MS-PBEl gives Ag2CdSiTe4 (I-42m, #121) an electron effective mass of 0.08 m₀.
r2SCAN+rVV10 gives a neutral Co-site vacancy (V_Co) (site 2 of 3) in lanthanum cobalt ruthenium germanide (La2Co3RuGe4) (P-4m2, #115) (30-atom cell) a density of states N(E) averaged over approximately E_F ± 0.4 eV of 0.583 states/eV per atom, a spin polarization near E_F of 6.86 % and a highest spin moment of any atom of 0.936 Bohr magnetons.
MACE-MPA-0 (machine-learned potential) gives a substitutional Nb impurity at the Ti site (Nb_Ti) (site 1 of 3) in intermetallic Ti5Sn2 (C2/m, #12) (1 in 20) a substitutional energy of 0.2 eV.
DFT-LDA gives an ultrathin sheet of Ta2WS5Se (Cm, #8) (2 layers) (remark: doubtful) a workfunction of 6.1 eV.